Q: What does DFT-r2SCAN give for La3ScBiSb3 (space group Amm2)?
A: The ΔEf is -1.33 eV atom⁻¹.

Q: What does DFT-r2SCAN give for Mo2P3 (space group C2/m)?
A: The mean density of states in a window of roughly ±0.2 eV centred on EF is 0.325 states/eV per atom.

Q: What does MS2 give for InGa3AsBi3 (space group Amm2) (remark: doubtful: it includes the strain energy of another functional's geometry)?
A: The ΔEf is 0.01 eV atom⁻¹.

Task: estimate the rev-vdW-DF2 result for CH7N7O4 (space group Pc) (remark: doubtful).
Answer: harmonic average of the effective mass of holes over crystal directions 4.975 m₀

Q: What does PBEsol+DMFT give for FePt2Ga (space group I4/mmm) (uniaxially strained by +1% along [001])?
A: The maximum long-time d-shell magnetic moment in the paramagnetic phase is 2.681 μB and the largest instantaneous d-shell moment m_inst is 2.841 μB.

Task: estimate the SevenNet-l3i5 (machine-learned potential) result for PrAg7O12 (space group Im-3) (+0.75% uniaxial strain along [110]).
Answer: mean atomic volume 12.8 Å^3/atom

Q: What does MACE-MPA-0 (machine-learned potential) give for Co3Pd2Ge3 (space group P3m1)?
A: The lowest zone-center optical phonon frequency (negative if imaginary) is 41.40 cm^-1.

Task: estimate the DFT-HSE06 result for tetragonal CaTiO3 (space group I4/mcm).
Answer: computed smallest direct gap 3.837 eV
Experimentally, CaTiO3 (orthorhombic perovskite, Pnma) has a smallest direct gap of 3.5 eV (Gamma-Gamma, approximate).

Task: estimate the DFT-PBEsol result for AgSc2AsSe2 (space group I-4m2) (remark: without LO-TO splitting).
Answer: highest optical phonon frequency at Γ 269 cm^-1

Task: estimate the rVV10 result for C2N2S (space group Pbca).
Answer: effective mass of electrons 1.69 m₀

Q: What does DFT-PBEsol give for Pb2Mg6Se4Te3S (space group Fmm2)?
A: The mean atomic volume is 30.9 Å^3/atom.

Task: estimate the DFT-r2SCAN result for MgPd5Cd2 (space group I4/mmm).
Answer: bulk modulus B 135 GPa